r²SCAN+rVV10 gives tetragonal P42/nmc Hf0.5Zr0.5O2 with Y substituting 6.25% of the cation sites and charge-compensating vacancies on 1.56% of the O sites (εxx = εyy = -3% referred to the polar phase's (111) plane, this phase's own lowest-energy orientation, one SQS realization, Hf15Zr15Y2O63) (remark: the tetragonal cell is distorted, and is tetragonal only on average) a crystal density of 7.887 g cm⁻³ and an effective frequency of the polar lattice vibrations of 315 1/cm.
transition-state theory on r²SCAN+rVV10 gives MoOF4 adsorbed on a full inhibitor layer of aniline (bound by aniline → C6H6N* + ½ H2; 2.0 per nm²), less one molecule per cell, on clean W(110) (lateral cell area: 1.48 nm²) (remark: not checked against measurements; with estimated vibrations) an Arrhenius Ea for molecular desorption at 400 °C of 4.81 eV, a lg(A/s⁻¹) for desorption of the undissociated molecule, T = 400 °C of 18.5, a common logarithm of k_des in s⁻¹ for the molecularly adsorbed species leaving intact at 250 °C of -27.9, a common logarithm of k_des in s⁻¹ for the molecularly adsorbed species leaving intact at 400 °C of -17.5 and a common logarithm of k_des in s⁻¹ for the molecularly adsorbed species leaving intact at 550 °C of -11.0.
PBE0-D3(BJ)/SMD//B3LYP-D4 gives aqueous-phase Si–C scission by OH⁻ in the Si(CH2SiH3)2(OH)-CH2SiH3 cluster model of SiC or SiCO (associative pathway, 3 additional explicit waters, etchant concentration 1 mol/L) (remark: this method missed its lab check) a complexation free energy at 25 °C (reactant complex minus separated reactants) of -3.1 kJ/mol, a Gibbs free energy change at 25 °C from the separated reactants to transition state 1 (Si-O bond-forming step) of 71.6 kJ/mol, a Gibbs free energy of the intermediate (adduct) relative to the separated reactants at 25 °C of 55.3 kJ/mol, a ΔG_TS2 relative to the free reactants (Si-C breaking with H transfer, T = 25 °C) of 122.9 kJ/mol and a ΔGPC relative to isolated reactants (T = 25 °C) of -72.7 kJ/mol.
r²SCAN+rVV10 on rescaled rev-vdW-DF2 geometries predicts that P substituting for one Si atom at a depth of 2.8 Å in Si/Ti-terminated C54-TiSi2(131) (a < b < c setting) (remark: the same calculation in rev-vdW-DF2 missed its lab check on pure metals) has a substitution energy of P for Si (P referenced to gas-phase PH3 minus 3/2 H2, Si to solid Si) of -0.63 eV and a segregation energy relative to the equivalent site 4.6 Å below the surface (negative if this site is favored) of 0.02 eV.
r2SCAN predicts that the silicon vacancy on the Sc/Si-terminated (001) face of ScSi in the CrB structure (bulk-truncated surface) (remark: not checked against measurements; may include the magnetism of the slab's underside; uses lower magnetic states in which it wasn't relaxed) has a Vineyard attempt frequency across [100] of 27 THz and a size of the imaginary frequency along the reaction coordinate at the transition state, jump across [100] of 3.4 THz.
HSE06 predicts that a Tc interstitial (Tc_i) in Si (charge -1, spin 1, about Td symmetry, nucleus: Si with 4 Si at 2.35 to 2.38 Å and 1 Tc at 2.72 Å, 2.72 Å from the atom with the most spin, mean of 6 alike) (remark: sensitive to the k-mesh) has an integrated spin magnetization in the atom's Voronoi volume of 0.001 electrons, a spin-up minus spin-down s occupation in the atom's PAW sphere of -0.003 electrons, a p-projected spin magnetization within the atom's PAW sphere of -0.014 electrons and a d contribution to the site's PAW-sphere spin magnetisation of 0.008 electrons.
HSE06 gives an O vacancy with added 2 H near the interface of amorphous HfO2 on amorphous InGaZn4O7 (0.6 Å into the amorphous InGaZn4O7 from interface 1) (remark: one site in one model; one charge is only metastable; the glass itself may hold the carrier; this method missed its lab check) a +2/0 trap level above the valence band edge of amorphous InGaZn4O7 of 3.29 eV.
HSE06-D3(BJ)//r²SCAN+rVV10 predicts that the reaction SiH3(g) + H* → SiH4(g) (abstraction by a radical) at a surface Ge atom next to Si on H-covered Si(001)-2×1 (2.36 nm² cell) (remark: not checked against measurements) has a ΔE_rxn from the separated reactants to the separated products of -0.81 eV, a ΔE_rxn from the separated reactants to the adsorbed products, prior to desorption of -1.14 eV and a ΔE_des of the gaseous product of 0.33 eV.
PBEsol ΔSCF on r²SCAN+rVV10 geometries gives a Si atom (bonded to O and 3 C) of intact adsorbed SiMe3(OH) on clean RuAl(110) slab (at a coverage of 1.00/nm²) (remark: not checked against measurements; the hole is probably overscreened in this small cell) a core-level Si 2p3/2 binding-energy shift (relative to Si bonded to O and 3 C in gaseous SiMe3(OH), after adding the adsorbate-free surface's work function) of -0.31 eV.
PBEsol gives perovskite SrSnO3 ((001) film at -3% biaxial strain, space group I4/mcm, pseudocubic axes a ≤ b) (remark: the same calculation in r2SCAN+rVV10 missed its lab check; its symmetry isn't settled; r2SCAN+rVV10 missed a lab check of how strain shifts anatase's soft mode) an a-axis soft-mode frequency of 135 1/cm, a polar soft-mode frequency ωSM along b of 135 1/cm, a soft phonon frequency for polarization along c of 248 1/cm, a fraction of the a-axis ionic permittivity due to the soft mode of 0.45, a soft-mode fraction of the ionic dielectric constant along b of 0.45 and a relative contribution of the soft mode to the lattice dielectric constant along c of 0.86.
rev-vdW-DF2 gives the reaction cyclo[C(CO)CHCHCHCH]* → cyclo[C(C)CHCHCHCH]* + O* on Rh(211) (remark: this method missed its lab check) a forward barrier Ea,fwd, referenced to the adsorbed reactant of 0.88 eV and a transition-state energy referenced to the vapor-phase reactant of -2.91 eV.
r²SCAN-D4//ωB97X-D3(BJ) gives the gas-phase dissociative ionization e⁻ + La(vinyl)Cl2 → La(vinyl)Cl + Cl⁺ + 2 e⁻ (remark: not checked against measurements) a thermochemical threshold at 0 K of 18.35 eV.
r²SCAN + T-matrix and Boltzmann transport predicts that interstitial C in wurtzite AlN [P63mc] (charge +2, no free-carrier scattering, 1e20 defects/cm³, averaged over directions) (remark: this method missed its lab check on dopants that give free carriers; the defect's scattering is probably a little low) has a lattice thermal conductivity κL at 300 K for a boundary mean free path of 20 nm of 25.6 W/m·K, a lattice thermal conductivity κL at 300 K for a boundary mean free path of 100 nm of 47.0 W/m·K and a lattice thermal conductivity κL at 300 K for a boundary mean free path of 1000 nm of 69.7 W/m·K.
ωB97M-V//ωB97X-D3(BJ) gives gaseous Ti(NEtMe)4 (name: tetrakis(ethylmethylamido)titanium) a titanium 3d content of the orbital containing the added electron in the relaxed negative ion of 91 % and an rms radius of the anion orbital holding the extra electron after geometry relaxation of 1.2 Å.
r²SCAN+rVV10 gives a free-standing (001) slab of monoclinic (P21/c) HfO2 with 6 cation layers (double-sided NH3 adsorption, 1 per side per 26 Å² cell) (remark: not checked against measurements; sensitive to the arrangement of H) a mean d(cation–NH2) for NH2 bonded to 2 cations on the face with higher E_vac of 2.25 Å, a mean Bader charge on NH2 coordinated to 2 cations on the higher-vacuum-level side of -0.58 e, an average bond length of 2-fold coordinated O at the surface with the higher vacuum level of 2.00 Å, a ⟨q_Bader⟩ of O bound to 2 cations at the higher-E_vac surface of -1.26 e, an average bond length of 3-fold coordinated O at the surface with the higher vacuum level of 2.11 Å and a ⟨q_Bader⟩ of O bound to 3 cations at the higher-E_vac surface of -1.32 e.
PBE0-D3(BJ)//ωB97X-D3(BJ) predicts that electron attachment to an isolated SiF2(OSiH3) molecule with dissociation into neutral SiF2 and the SiH3O⁻ anion (remark: not checked against measurements) has a thermochemical threshold at 0 K of 0.58 eV.
r²SCAN+rVV10 predicts that tBuCOOH adsorbed on α-cristobalite SiO2(101) with 4.9 single silanols per nm² (coverage 0.61 per nm², intact) (remark: this method missed its lab check) has an Ead (negative values indicate attraction to the surface) of -1.06 eV.
LAK + Landauer transport predicts that Sn at the Σ3 (111)[1-10] symmetric tilt grain boundary in bcc Mo (substituting for Mo, 1.45 solute atoms per nm²) (remark: the same calculation in r2SCAN missed its lab check on pure metals' clean boundaries; may not be converged) has a solute-induced increase in specific grain boundary resistance of 0.084 fΩ m², a specific resistance of 0.891 fΩ m², a mean electron reflection probability of 50.8 % and a Landauer conductance per unit cross-sectional area of 0.5709 ×10¹⁵ S/m².
rev-vdW-DF2 gives cyclo-[C(C(CH2)(CH3))CHCHC(CH2)CHCH] on Ru(0001) a nearest surface Ru distance from adsorbate C of 2.10 Å and a longest intra-adsorbate C-C bond length of 1.51 Å.
rev-vdW-DF2 gives Ta(CH3O)(NH)* decomposition to Ta(NH)* and CH3O* over the N-terminated (10-11) facet of epsilon-TaN (remark: this method puts whole depositions too far uphill) a ΔE of reaction with adsorbates at infinite separation of 0.18 eV.
PBEsol predicts that interstitial C in a stack of amorphous HfO2 between TiN(001) electrodes with 5.2 more O per nm² (in the electrode's outer plane at interface 1, 8.6×10¹³ per cm²) (remark: one site in one model; includes another atom's leaving its site; includes a wider rearrangement of the stack; not checked against measurements) has a formation energy at the electrode's Fermi level (against graphite) of 2.14 eV.
RPBE gives a 3-atom Ru cluster on TiN(111) capped by 1 ML F occupying the N sites of the following layer (most stable structure found, including reactions with the surface) (remark: the same calculation in r2SCAN+rVV10 missed its lab check; it reacts with the surface, and a lower structure may well be missing; an idealized termination) a per-atom dissociation energy of the supported cluster into isolated adatoms of 1.50 eV, an energy per atom relative to the bulk metal of 2.55 eV and a binding energy per atom relative to free atoms (positive = bound) of 3.43 eV.
r²SCAN ΔSCF predicts that an In atom (neighbours O at 2.08, 2.12, 2.12, 2.19, 2.24 and 2.60 Å; nearest metal Ga at 3.12 Å) in InGaZnO4 (amorphous, low density, 5.53 g/cm³) (non-defective cell, melt-quench realization 3) (remark: not checked against measurements; a learned potential made the glass) has an In 3d chemical shift in binding energy, referenced to the average of all In sites in the defect-free film of 0.23 eV.
G₀W₀@r²SCAN + r²SCAN relaxation energies gives interstitial F in wurtzite BeO [P63mc] (remark: a lower state may be missing; the host's gap may be too narrow; the carriers probably lie mostly on the host's atoms; not converged with the cell's size; not checked against measurements) a (+/-) level relative to the valence band maximum of 3.82 eV.
r2SCAN predicts that an In atom (bonded to 6 O; 3.09 Å from the defect) at interstitial H (charge +1; as a hydroxyl; nearest metals Zn at 2.5 Å, In at 2.5 Å, Ga at 2.6 Å, Zn at 2.7 Å and Zn at 3.0 Å) in a-InGaZnO (In:Ga:Zn = 5:1:6) (remark: such values missed their lab check, which had only other elements; a learned potential made the glass; includes a lasting rearrangement of the glass) has an indium-115 quadrupolar coupling C_Q of 213 MHz and an EFG asymmetry parameter η of 0.58.
RPBE gives ZrNiGa [P-62m] (remark: not checked against measurements; the lattice has imaginary phonons at 295 K in one or more functionals) a ballistic-limit conductance per cross-sectional area, current crossing the (0001) plane of 0.554 ×10¹⁵ S/m², a ballistic-limit conductance per cross-sectional area, current crossing the (10-10) plane of 0.0913 ×10¹⁵ S/m², a ballistic-limit conductance per cross-sectional area, current crossing the (11-20) plane of 0.0920 ×10¹⁵ S/m², a ballistic-limit conductance per cross-sectional area, current crossing the (10-11) plane of 0.479 ×10¹⁵ S/m² and a ⟨G/A⟩ in the ballistic limit, averaged over all plane normals of 0.291 ×10¹⁵ S/m².
PBEsol gives La,Sc-codoped t-HfO2 (P42/nmc) with 3.12% La and 3.12% Sc on the cation sublattice and 1.56% of O sites vacant for charge compensation (fully relaxed Hf30LaScO63 supercell, one special quasi-random structure) (remark: not checked against measurements; the tetragonal cell is distorted, and is tetragonal only on average) a smallest of the three pseudocubic lattice parameters of 5.079 Å, an intermediate pseudocubic lattice constant of 5.082 Å and a longest pseudocubic axis of 5.151 Å.
LC-ωPBE-D3(BJ)/SMD//B3LYP-D4 predicts that the neutral aqueous hydrolysis of SiH3-F at the Si–F bond (+3 explicit H2O, pure H2O, associative) (remark: this method missed its lab check) has a complexation free energy at 25 °C (reactant complex minus separated reactants) of 21.4 kJ/mol, a relative free energy ΔG of the adduct IM1 at 25 °C (separated reactants taken as zero) of 17.7 kJ/mol, a relative Gibbs energy of the adduct INT2 (25 °C, separated reactants as zero) of 59.4 kJ/mol and a ΔGPC relative to isolated reactants (T = 25 °C) of 22.9 kJ/mol.
ωB97M-V//r²SCAN+rVV10 predicts that SiH3(NiPr2) adsorbed on 4H-SiC(0001), with one H on each top Si atom (coverage 1.02 per nm², intact) (remark: not checked against measurements) has an Ead (negative values indicate attraction to the surface) of -0.54 eV.
PBEsol predicts that layered hexagonal phase of ZnO with titanium on 2.08% of the cation sites and a compensating cation-vacancy concentration of 2.08% of those sites, constrained to stay flat (fully relaxed Zn46TiO48 supercell, one special quasi-random structure) (remark: not checked against measurements) has a ΔE relative to wurtzite of 102.5 meV per formula unit.
LDA gives perovskite SrTiO3 with 2 Gd for Sr and 1 Sr vacancy in 4 formula units (lowest arrangement found, stress-free, space group Pm, pseudocubic axes a ≤ b ≤ c, single domain at 0 K and fixed strain) (remark: the same calculation in r2SCAN+rVV10 missed its lab check; the cell is polar, so this may be a frozen ferroelectric's response; omits the quantum motion that keeps real SrTiO3 non-polar) an average total (electronic + ionic) dielectric constant of 52.7, an a-axis static dielectric constant of 51.7, a static permittivity in the b direction of 36.5 and a c-axis static dielectric constant of 70.0.
r2SCAN predicts that TiAl3 [I4/mmm, no. 139] has an a-axis length of 3.825 Å and a c of 8.560 Å.